Computed values

Crystal & System & Functional & Remark & Energy barrier relative to the adsorbed reactants [eV] & TS energy relative to isolated reactants [eV] & Reverse energy barrier starting from an intermediate [eV] & Overall E$_{a}$ (max. rise from any state to a later state, incl. desorption) [eV] \\
\hline
α-cristobalite SiO$_{2}$(101) surface with 4.9 single silanol groups/nm² & reaction O-SiMe2Cl* + NH3 → O-SiMe2(NH2)* + HCl (co-reactant's ligand exchange; following O-H* + SiMe2Cl2 → O-SiMe2Cl* + HCl; the grafted Si is bonded to one O of the surface), periodic cell with a 1.63 nm² cross section & HSE06-D3(BJ)//r²SCAN+rVV10 with a CCSD(T) cluster correction & r2SCAN+rVV10 missed its lab check on barriers; a higher saddle may lie on the way & 0.89 & 0.21 & 0.63 & 1.03 \\